Ti-Ni-Cu compound TiNiCu2 in P4/nmm, tetragonal
functional: HSE06 hybrid DFT
near-Fermi-level density of states (DOS, window half-width ≈ 0.2 eV): 0.343 states/eV per atom

strontium chromium carbide (SrCr2C2) in I4/mmm, tetragonal, ε_biax = +1% in the (001) plane
functional: vdW-DF-cx
near-Fermi-level density of states (DOS, window half-width ≈ 0.2 eV): 0.893 states/eV per atom
largest on-site spin moment: 0.000 μB
strain energy Es: 1.146 meV per atom
mean in-plane stress σ∥ (positive = tensile): 1.698 GPa

AlBr2I in P63/mmc, hexagonal
functional: DFT (PBEsol)
near-Fermi-level density of states (DOS, window half-width ≈ 0.2 eV): 0.732 states/eV per atom

hafnium copper hydride (Hf2CuH2) in I4/mmm, tetragonal
functional: OFR2
near-Fermi-level density of states (DOS, window half-width ≈ 0.2 eV): 0.630 states/eV per atom

SnSi3 in Cmcm
functional: r2SCAN meta-GGA
near-Fermi-level density of states (DOS, window half-width ≈ 0.2 eV): 0.102 states/eV per atom

NbIr3 in Pm-3m
functional: DFT (PBEsol)
near-Fermi-level density of states (DOS, window half-width ≈ 0.2 eV): 0.394 states/eV per atom
average vF: 6.090 10⁵ m/s
Hill shear modulus: 221.8 GPa
E_VRH: 549.2 GPa
elastic stiffness coefficient c11: 569.5 GPa
elastic stiffness coefficient c12: 238.7 GPa

Mg-Au-Al compound Mg3Au4Al in P4/mmm, tetragonal
functional: BLYP
near-Fermi-level density of states (DOS, window half-width ≈ 0.2 eV): 0.300 states/eV per atom

barium calcium niobium oxide (Ba2CaNbO6) in C2/m, monoclinic, [100] axis strained uniaxially by -1.5%
functional: DFT (PBEsol)
near-Fermi-level density of states (DOS, window half-width ≈ 0.2 eV): 0.964 states/eV per atom
strain energy Es: 1.468 meV per atom
uniaxial stress (tension positive): -2.127 GPa